HfTi$_{5}$ (space group Immm, no. 71) by r2SCAN -> mean Bader basin volume V$_{Bader}$ of Hf 23.2 Å3, mean Bader basin volume V$_{Bader}$ of Ti 17.1 Å3
Bi$_{2}$La$_{6}$SnTe$_{3}$ (space group C2/m, no. 12) by r2SCAN+rVV10 -> mean Bader basin volume V$_{Bader}$ of La 25.1 Å3, mean Bader basin volume V$_{Bader}$ of Sn 45.1 Å3, mean Bader basin volume V$_{Bader}$ of Bi 46.0 Å3, mean Bader basin volume V$_{Bader}$ of Te 44.4 Å3
F$_{6}$NaRb$_{2}$V (space group R$\bar{3}$m, no. 166) by r2SCAN+U -> mean Bader basin volume V$_{Bader}$ of Rb 23.5 Å3, mean Bader basin volume V$_{Bader}$ of Na 7.8 Å3, mean Bader basin volume V$_{Bader}$ of V 7.6 Å3, mean Bader basin volume V$_{Bader}$ of F 14.7 Å3
Ga$_{3}$RhTa$_{2}$ (space group P6$_{3}$/mmc, no. 194) by r2SCAN -> mean Bader basin volume V$_{Bader}$ of Ta 16.3 Å3, mean Bader basin volume V$_{Bader}$ of Rh 17.8 Å3, mean Bader basin volume V$_{Bader}$ of Ga 13.3 Å3
Ce$_{2}$Co$_{4}$GeP$_{3}$ (space group P$\bar{4}$m2, no. 115) by r2SCAN -> mean Bader basin volume V$_{Bader}$ of Ce 17.8 Å3, mean Bader basin volume V$_{Bader}$ of Co 11.8 Å3, mean Bader basin volume V$_{Bader}$ of Ge 14.2 Å3, mean Bader basin volume V$_{Bader}$ of P 16.1 Å3
AuCuS$_{2}$Se$_{2}$ (space group P2$_{1}$/m, no. 11) by r2SCAN -> mean Bader basin volume V$_{Bader}$ of Cu 13.7 Å3, mean Bader basin volume V$_{Bader}$ of Au 21.9 Å3, mean Bader basin volume V$_{Bader}$ of Se 23.2 Å3, mean Bader basin volume V$_{Bader}$ of S 21.9 Å3
CuO$_{6}$PtSr$_{3}$ (space group C2/c, no. 15) by r2SCAN -> mean Bader basin volume V$_{Bader}$ of Sr 16.1 Å3, mean Bader basin volume V$_{Bader}$ of Cu 11.7 Å3, mean Bader basin volume V$_{Bader}$ of Pt 12.0 Å3, mean Bader basin volume V$_{Bader}$ of O 13.3 Å3
Y3Mg2Ir3Zn (space group Amm2) by r2SCAN -> mean Bader basin volume V$_{Bader}$ of Y 15.4 Å3, mean Bader basin volume V$_{Bader}$ of Mg 6.4 Å3, mean Bader basin volume V$_{Bader}$ of Ir 34.6 Å3, mean Bader basin volume V$_{Bader}$ of Zn 16.1 Å3
BaIrNiP$_{2}$ (space group I$\bar{4}$m2, no. 119) by r2SCAN -> mean Bader basin volume V$_{Bader}$ of Ba 25.5 Å3, mean Bader basin volume V$_{Bader}$ of Ni 11.9 Å3, mean Bader basin volume V$_{Bader}$ of Ir 19.6 Å3, mean Bader basin volume V$_{Bader}$ of P 19.7 Å3
CaFeCoAs2 (space group I-4m2) by r2SCAN -> mean Bader basin volume V$_{Bader}$ of Ca 14.0 Å3, mean Bader basin volume V$_{Bader}$ of Fe 12.7 Å3, mean Bader basin volume V$_{Bader}$ of Co 13.3 Å3, mean Bader basin volume V$_{Bader}$ of As 24.0 Å3
Sr4CaAu2O8 (space group I4/mmm) by r2SCAN -> mean Bader basin volume V$_{Bader}$ of Sr 15.8 Å3, mean Bader basin volume V$_{Bader}$ of Ca 12.4 Å3, mean Bader basin volume V$_{Bader}$ of Au 16.7 Å3, mean Bader basin volume V$_{Bader}$ of O 13.8 Å3
FeO$_{8}$P$_{2}$Rb$_{3}$ (space group C2/m, no. 12) by r2SCAN+U -> mean Bader basin volume V$_{Bader}$ of Rb 23.3 Å3, mean Bader basin volume V$_{Bader}$ of Fe 7.6 Å3, mean Bader basin volume V$_{Bader}$ of P 2.7 Å3, mean Bader basin volume V$_{Bader}$ of O 15.2 Å3
Ba$_{2}$Mg$_{15}$Zn$_{2}$ (space group R$\bar{3}$m, no. 166) by r2SCAN -> mean Bader basin volume V$_{Bader}$ of Ba 31.9 Å3, mean Bader basin volume V$_{Bader}$ of Mg 19.4 Å3, mean Bader basin volume V$_{Bader}$ of Zn 32.9 Å3
MgPdAgIn (space group F-43m) by r2SCAN -> mean Bader basin volume V$_{Bader}$ of Mg 5.9 Å3, mean Bader basin volume V$_{Bader}$ of Pd 23.6 Å3, mean Bader basin volume V$_{Bader}$ of Ag 21.7 Å3, mean Bader basin volume V$_{Bader}$ of In 19.1 Å3
Ga$_{8}$RhSc$_{2}$ (space group P4/mmm, no. 123) by r2SCAN -> mean Bader basin volume V$_{Bader}$ of Sc 11.3 Å3, mean Bader basin volume V$_{Bader}$ of Rh 19.1 Å3, mean Bader basin volume V$_{Bader}$ of Ga 17.9 Å3
Ir$_{2}$Ta$_{3}$V$_{3}$ (space group R32, no. 155) by r2SCAN -> mean Bader basin volume V$_{Bader}$ of Ta 14.8 Å3, mean Bader basin volume V$_{Bader}$ of V 10.6 Å3, mean Bader basin volume V$_{Bader}$ of Ir 23.0 Å3
MgTiCu4Al2 (space group P4/mmm) by r2SCAN -> mean Bader basin volume V$_{Bader}$ of Mg 5.3 Å3, mean Bader basin volume V$_{Bader}$ of Ti 10.0 Å3, mean Bader basin volume V$_{Bader}$ of Cu 18.3 Å3, mean Bader basin volume V$_{Bader}$ of Al 10.2 Å3
HK$_{3}$O$_{8}$S$_{2}$ (space group C2/c, no. 15) by r2SCAN -> mean Bader basin volume V$_{Bader}$ of K 19.0 Å3, mean Bader basin volume V$_{Bader}$ of H 1.1 Å3, mean Bader basin volume V$_{Bader}$ of S 3.5 Å3, mean Bader basin volume V$_{Bader}$ of O 16.4 Å3
LaCuZn2Ga (space group Imm2) by r2SCAN -> mean Bader basin volume V$_{Bader}$ of La 22.5 Å3, mean Bader basin volume V$_{Bader}$ of Cu 17.5 Å3, mean Bader basin volume V$_{Bader}$ of Zn 17.7 Å3, mean Bader basin volume V$_{Bader}$ of Ga 19.1 Å3
perovskite lanthanum rhodate by r2SCAN -> mean Bader basin volume V$_{Bader}$ of La 17.1 Å3, mean Bader basin volume V$_{Bader}$ of Rh 11.7 Å3, mean Bader basin volume V$_{Bader}$ of O 11.3 Å3
Cs$_{4}$F$_{12}$Ga$_{2}$KLi (space group R$\bar{3}$m, no. 166) by r2SCAN -> mean Bader basin volume V$_{Bader}$ of Cs 33.9 Å3, mean Bader basin volume V$_{Bader}$ of K 17.9 Å3, mean Bader basin volume V$_{Bader}$ of Li 2.9 Å3, mean Bader basin volume V$_{Bader}$ of Ga 6.5 Å3, mean Bader basin volume V$_{Bader}$ of F 15.2 Å3
MoO$_{12}$Sc$_{6}$ (space group R$\bar{3}$, no. 148) by r2SCAN -> mean Bader basin volume V$_{Bader}$ of Sc 8.5 Å3, mean Bader basin volume V$_{Bader}$ of Mo 8.4 Å3, mean Bader basin volume V$_{Bader}$ of O 13.0 Å3
IrNiSi$_{2}$ (space group Pmm2, no. 25) by r2SCAN -> mean Bader basin volume V$_{Bader}$ of Ni 11.7 Å3, mean Bader basin volume V$_{Bader}$ of Ir 18.9 Å3, mean Bader basin volume V$_{Bader}$ of Si 9.6 Å3
Cu2NiSnSe4 (space group P1) by r2SCAN -> mean Bader basin volume V$_{Bader}$ of Cu 15.1 Å3, mean Bader basin volume V$_{Bader}$ of Ni 14.5 Å3, mean Bader basin volume V$_{Bader}$ of Sn 21.8 Å3, mean Bader basin volume V$_{Bader}$ of Se 28.1 Å3